Calculated properties

sphalerite zinc selenide, Fe-for-Zn substitution (Fe_{Zn}), sublattice concentration 1/27 by DD-r2SCANH (remark: doubtful) → theoretical widest gap near the Fermi level 2.770 eV [measured: undoped ZnSe (zincblende, F-43m): band gap = 2.7 eV (298 K)]
In4Ga4S3Se5 in P3m1, neutral S-on-Se antisite (site 1 of 5), 48-atom cell by DFT-LDA → theoretical widest gap near the Fermi level 0.433 eV, theoretical gap between filled and empty levels 0.433 eV
Al8AgNi6Pt in Cmmm, neutral Ni vacancy (V_{Ni}) (site 3 of 3), supercell size: 32 atoms, reference: pure elements by PET-OMat-S (machine-learned potential) → formation energy 1.26 eV
Rh3Sc in Pm-3m, (311) surface plane, 7.0 Å thin film by DFT-LDA → density of states within about 0.2 eV of the Fermi level 1.193 states/eV per atom